DFT results

As on Ga's site with added H near the interface of Al2O3 on cation-terminated In0.5Ga0.5As(001), 9.3 Å into In₀.₅Ga₀.₅As from its cation-terminated (001) underside, which forms interface 2 with Al₂O₃ by TASK (remark: one site in one model; a metastable level in HSE06; the same calculation in HSE06 missed its lab check) → transition level above valence band of In0.5Ga0.5As (0/-1) 0.65 eV